{"formula": "Ti₈CrSb₂", "sg": "Immm, No. 71", "xc": "r2SCAN", "mean Bader charge on titanium atoms [e]": 0.67, "mean Bader charge on chromium atoms [e]": -1.61, "mean Bader charge on antimony atoms [e]": -1.88}
{"formula": "PrRh₆Ge₄", "sg": "P6̄m2, No. 187", "xc": "r2SCAN", "mean Bader charge on praseodymium atoms [e]": 1.64, "mean Bader charge on rhodium atoms [e]": -0.45, "mean Bader charge on germanium atoms [e]": 0.26}
{"formula": "Y3Ir2Pd", "sg": "P4/mmm", "xc": "r2SCAN", "mean Bader charge on yttrium atoms [e]": 1.68, "mean Bader charge on iridium atoms [e]": -1.81, "mean Bader charge on palladium atoms [e]": -1.42}
{"formula": "Nb3Sb(PO4)6", "sg": "Pc", "xc": "r2SCAN", "mean Bader charge on niobium atoms [e]": 3.03, "mean Bader charge on antimony atoms [e]": 2.26, "mean Bader charge on phosphorus atoms [e]": 3.91, "mean Bader charge on oxygen atoms [e]": -1.45}